{"compound": "glassy Ta2O5", "system": "reaction Ta-O + H2O → Ta-OH + H-O of one molecule with one Ta-O bond, at a typical 2.05 Å bond making Ta–O–Ta angles of 108° and 124°, target Ta bonded to 6 O, leaving O to 3 Ta", "method": "r2SCAN on r2SCAN+rVV10 geometries", "remark": "barely checked against measurements; a learned potential made the glass; other bonds change too; probably about 0.2 eV too low, to judge by coupled cluster on molecules; the search is unsure in glasses with a metal; the attacked bond doesn't fully break; a higher saddle may lie on the way", "saddle-point energy (isolated molecule + pristine glass taken as zero) [eV]": 1.33, "activation energy relative to the molecule's lowest-energy state next to the bond [eV]": 0.87}
{"compound": "an isolated pair of neutral Si and Hf atoms", "system": "lowest electronic state found, relative to the separate atoms", "method": "scalar-relativistic LDA", "remark": "not checked against measurements", "potential energy of interaction with the atoms 0.25 Å apart [eV]": 9467.0, "potential energy of interaction with the atoms 0.3 Å apart [eV]": 5995.2, "potential energy of interaction with the atoms 0.35 Å apart [eV]": 3994.7, "potential energy of interaction with the atoms 0.4 Å apart [eV]": 2773.6, "potential energy of interaction with the atoms 0.45 Å apart [eV]": 1976.6, "potential energy of interaction with the atoms 0.5 Å apart [eV]": 1428.1}
{"compound": "gas-phase ligand exchange Pt(MeCp)(CH3)3 + AlH(CH3)2 → PtH(MeCp)(CH3)2 + Al(CH3)3", "method": "ωB97M-V//ωB97X-D3(BJ)", "remark": "not checked against measurements", "enthalpy of the singlet transition state for step 1 of 2 relative to the separated reactants at 298 K [kJ/mol]": 32.2}
{"compound": "methylated amorphous SiO2 (a model of SiOCH), with 2.8 Si-CH3 and 1.4 OH per nm²", "system": "reaction O-H* + Ru(dmpd)2 → O-Ru(dmpd)* + Hdmpd (Ru(dmpd)2 = bis(2,4-dimethylpentadienyl)ruthenium) at a full inhibitor layer of (dimethylamino)trimethylsilane (bound by SiMe3(NMe2) + H* → SiC3H9* + C2H7N; 0.7 per nm²), 1.45 nm² cell, gas at 10 Pa", "method": "transition-state theory on ωB97M-V//r2SCAN+rVV10", "remark": "not checked against measurements; one patch of a glass that a learned potential made; the slab may have a lower form; with estimated vibrations", "lg(r_net / s⁻¹) per site, competing pathways excluded, T = 150 °C": -13.2, "lg(r_net / s⁻¹) per site, competing pathways excluded, T = 250 °C": -10.9, "lg(r_net / s⁻¹) per site, competing pathways excluded, T = 350 °C": -9.3}
{"compound": "InMe3 adsorbed on hydroxylated rutile SnO2(110), with 4.7 terminal OH and 4.7 bridging OH per nm²", "system": "coverage 0.78 per nm², reacted: split into InCH3 (on O) and C2H6 (unbound), 2 In-C bonds opened and 1 C-C bond formed", "method": "r2SCAN+rVV10", "remark": "not checked against measurements; electrons probably enter the slab's conduction band, so it's sensitive to the cell and method; depends on the slab's thickness; other products may be lower", "reactive adsorption energy relative to the gas-phase molecule (negative = exothermic) [eV]": -1.79}
{"compound": "bare RuAl(110) following sulfur adsorption, 16.0 × 10¹⁴ cm⁻² S added", "system": "removal of one surface atom as Ru(g), 1.00 nm² surface cell", "method": "RPBE//r2SCAN+rVV10", "remark": "not checked against measurements; a rebuilt layer, which a real surface needn't reach; an upper bound; its electronic state is in doubt; r2SCAN+rVV10's magnetism here may be an artefact", "ΔE_rem (minimum over sites found, any ligands supplied by the surface) [eV]": 6.50}
{"compound": "molecule of O2 occupying an interstice in an amorphous oxide of In and Zn in the atomic ratio 1:5", "system": "at the edge of a void, where it stays an S = 1 O2 molecule at net charge 0, one O with no metal neighbor and the other attached to Zn at 2.27 Å", "method": "HISS", "remark": "a learned potential made the glass; not checked against measurements, and a related check on crystals missed; one site in one model", "effective correlation energy U_eff [eV]": -0.03}
{"compound": "non-crystalline SiO2 with 1 mol of OH per 6 mol of Si (simulation cell Si36O75H6)", "system": "reaction Si-OH + NH3 → Si-NH2 + H2O of one molecule with one Si-OH bond, breaking one 1.62 Å bond picked to give a low-energy product, where the target Si has 4 bonds to O and the outgoing O has 1 to H and 1 to Si, meeting at 114°", "method": "transition-state theory on r2SCAN+rVV10", "remark": "not checked against measurements; the glass is a bond-switching model; other bonds change too; may be several orders of magnitude too high; the highest of 2 saddles; no tunnelling or back reaction", "base-10 logarithm of the per-bond reaction rate in s⁻¹ under equilibrium with the gas phase (p = 1 bar, T = 25 °C)": -14.8}
{"compound": "unmodified silver (111)", "system": "ordered monolayer of the thiol C18H38S (R-SH → RS* + ½ H2, R = octadecyl), Γ = 4.63 molecules nm⁻², 1/cell", "method": "r2SCAN+rVV10 on rev-vdW-DF2 geometries", "remark": "not checked against measurements; without the metal adatoms that real thiolates bind", "average reaction energy per adsorbate (uncoated surface and gas as reference, negative = favourable) [eV]": -2.33}
{"compound": "Mo3Si", "space_group": "Pm-3n", "system": "bound H–vacancy pair, with the vacancy on the Mo site,, H coordination: 3 Mo + 1 Si", "method": "DFT-r2SCAN", "remark": "not checked against measurements", "binding energy Eb between the vacancy and the H interstitial (zero-point vibrations omitted, positive if binding is favourable) [eV]": 1.04, "interstitial H–vacancy binding energy including zero-point energy (positive = attractive) [eV]": 1.10}
{"compound": "gas-phase dissociation MoCpBr2 → MoCpBr + Br", "method": "PBE0-D3(BJ)//ωB97X-D3(BJ)", "remark": "not checked against measurements", "bond cleavage energy at 0 K [eV]": 3.40}
{"compound": "TiSi2", "space_group": "Fddd", "system": "free-standing 0.44 nm diameter [010] nanowire, with a the shortest axis and c the longest, 9 atoms per repeat, as Ti3Si6, 300 K, current along the wire", "method": "PBEsol on rescaled r2SCAN geometries", "remark": "not checked against measurements; partly reconstructed from the ideal cut", "ballistic conductance for a Fermi level shift of -0.2 eV [G₀]": 0.720, "ballistic conductance for a Fermi level shift of -0.1 eV [G₀]": 0.0945, "ballistic conductance for a Fermi level shift of +0.1 eV [G₀]": 0.164, "ballistic conductance for a Fermi level shift of +0.2 eV [G₀]": 0.949}
{"compound": "dissociative electron attachment to gas-phase ClNO2 yielding Cl⁻ and NO2", "method": "PBE0-D3(BJ)//ωB97X-D3(BJ)", "remark": "not checked against measurements", "thermochemical reaction threshold ΔE(0 K) [eV]": -2.02}
{"compound": "gaseous Mo(CO)4(PH3)⁻", "system": "anion of: tetracarbonyl(phosphine)molybdenum", "method": "ωB97M-V//ωB97X-D3(BJ)", "spin degeneracy of the electronic ground state": 2}
{"compound": "TiN(100) (bare) versus OH-terminated a-SiO2 at 4.1 per nm²", "system": "initial uptake of bis(tert-butylimido)bis(dimethylamido)molybdenum after the inhibitor aniline (100 Pa; a full layer wherever it stays), precursor pressure of 10 Pa", "method": "transition-state theory on rev-vdW-DF2//r2SCAN+rVV10 (no better than guessing on published processes)", "remark": "this method missed its lab check on sticking probabilities; first steps on ideal surfaces, not a film's selectivity; one patch of a glass that a learned potential made; the slab has a lower form; this approach missed its lab check on selectivity; uptake on SiO2 may be too high; uptake on TiN(100) may be too low", "base-10 logarithm of the TiN(100)-to-SiO2 uptake rate ratio at 150 °C": -73.1, "base-10 logarithm of the TiN(100)-to-SiO2 uptake rate ratio at 250 °C": -61.2, "base-10 logarithm of the TiN(100)-to-SiO2 uptake rate ratio at 350 °C": -53.2}
{"compound": "low-k organosilicate glass (SiCOH) with a 1:1 CH3:Si ratio (Si22C22O33H66 supercell)", "system": "one triplet O2 molecule, diffusion bottleneck in a single cell, its center 1.5 Å from the closest atom of the guest-free glass, closest contact d(O–H) = 2.47 Å", "method": "r2SCAN+rVV10", "remark": "not checked against measurements; the glass is a bond-switching model; the search can miss sites where the gas takes an electron or reacts; the gas only turns or shifts at the saddle; the top is approximate, as no saddle converged", "activation energy for permeation, from the gas phase to the top of the easiest path through the glass [eV]": 0.06, "diffusion activation energy ED (maximum along the most favourable pathway through the glass, measured from the most stable site) [eV]": 0.32, "ZPE correction to the permeation barrier [eV]": 0.03}
{"compound": "reaction PO(OH)(g) → PO(g) + OH(g)", "method": "PBE0-D3(BJ)//ωB97X-D3(BJ)", "remark": "not checked against measurements", "bond cleavage energy at 0 K [eV]": 4.65}
{"compound": "amorphous InGaO_x (In/Ga = 1/1)", "system": "In atom (neighbours O at 2.05, 2.06, 2.08 and 2.09 Å; nearest metal In at 3.29 Å; 2.22 Å from the defect) at an O vacancy (charge +2; the missing O was bonded to 3 In and 1 Ga; nearest metals In at 2.2 Å, Ga at 2.3 Å, In at 2.5 Å, In at 2.6 Å and Ga at 3.8 Å)", "method": "HSE06 on r2SCAN geometries", "remark": "such values missed their lab check, which had only other elements; a learned potential made the glass", "¹¹⁵In NQCC (C_Q) [MHz]": 238, "electric field gradient asymmetry parameter": 0.79}
{"compound": "gas-phase reaction GeH3(OiPr) → GeH2(OiPr) + H", "method": "ωB97M(2)//PBE0-D3(BJ)", "bond dissociation enthalpy at 298 K [kJ/mol]": 346.5}
{"compound": "P adsorbed on free-standing single-layer 2H-WSe2", "method": "rev-vdW-DF2", "remark": "the same atoms are lower as another defect; not checked against measurements", "formation energy when neutral (from black P) [eV]": 3.12}
{"compound": "amorphous HfO2 surface bearing 6.7 OH groups per nm²", "system": "HfCl4 adsorbed on a full inhibitor layer of 3-hexyne (bound by hexyne + H* → C6H11*; 2.5 per nm²), 1.19 nm² supercell", "method": "r2SCAN+rVV10", "remark": "one patch of a glass that a learned potential made", "shortest distance from the molecule's Cl to the surface's Hf [angstrom]": 2.79, "shortest distance from the molecule's Hf to the surface's O [angstrom]": 2.15, "precursor Hf height relative to the top of the undisturbed layer (highest heavy atom) [angstrom]": -2.5, "q_Bader of the adsorbed molecule [e]": -0.13}
{"compound": "O vacancy near the interface of Hf0.5Zr0.5O2/SiO2 on Si(001)", "system": "2.6 Å into the amorphous SiO2 from interface 3, the second interface of SiO2 with Hf0.5Zr0.5O2, at a site bonded to 1 Hf + 1 Si", "method": "DFT-HSE06", "remark": "one site in one model", "net spin magnetic moment in charge state +1 [μ_B]": 1, "minimum cross-vacancy Si-Hf distance, q = +1 [angstrom]": 3.88, "maximum on-site spin moment from Hirshfeld partitioning, on Si, charge state +1 [μ_B]": 0.55}
{"compound": "Ta2N", "space_group": "P-31m", "system": "tungsten substitutional on tantalum (W_Ta)", "method": "DFT-r2SCAN", "W Bader charge [e]": 0.32, "W magnetic moment [μ_B]": 0.0, "relaxation volume ΔV_rel [Å^3]": -1.7, "d_min(W-N) [angstrom]": 2.10}
{"compound": "B32 CdLi", "system": "r2SCAN-optimized geometry", "method": "LAK + Boltzmann transport with a constant mean free path", "remark": "not checked against measurements", "orbital magnetoresistance with the field perpendicular to the current (three-axis average, field × mean free path = 100 T nm) [%]": 0.56, "orbital magnetoresistance with the field perpendicular to the current (three-axis average, field × mean free path = 1000 T nm) [%]": 20, "orbital magnetoresistance with field parallel to current (average of three axes, B times mean free path = 100 T nm) [%]": 0.32, "orbital magnetoresistance with field parallel to current (average of three axes, B times mean free path = 1000 T nm) [%]": 10}